{"formula": "Ga1 Ni2 Pt1", "sg": "I-4m2", "xc": "GGA-PBEsol", "density of states within about 0.4 eV of the Fermi level [states/eV per atom]": 1.180}
{"formula": "Mo2 Se6 W1", "sg": "Cm", "xc": "MACE-MPA-0+D3(BJ) (machine-learned potential)", "formation energy [eV per atom]": -0.66}
{"formula": "Cu1 In2 Pd3", "sg": "P4/mmm", "xc": "r²SCAN", "formation energy [eV per atom]": -0.44}
{"formula": "Cr2 Mn3 V1 (101) surface", "sg": "P4/mmm", "case": "8.0-Å-thick slab", "xc": "LDA", "density of states within about 0.2 eV of the Fermi level [states/eV per atom]": 1.161}
{"formula": "SrNi4P2", "sg": "Cmmm", "case": "(100) surface, 9.7 Å film", "xc": "r2SCAN+rVV10", "work function [eV]": 4.18}
{"formula": "mercuric tungstate (HgWO₄)", "sg": "C2/c", "case": "Ga incorporated on the Hg sublattice (GaHg), on 1 of 4 sublattice sites", "xc": "GGA-PBEsol", "substitution energy [eV]": -1.39}
{"formula": "Au2 Ga1 Sr1", "sg": "P6₃/mmc", "case": "Cd incorporated on the Au sublattice (CdAu), on 1 of 16 sublattice sites", "xc": "HSE", "substitution energy [eV]": 0.55}
{"formula": "Cs2 Fe1 H6 Mg1", "sg": "P-3m1", "xc": "SG4", "mean electron effective mass [electron masses]": 1.03}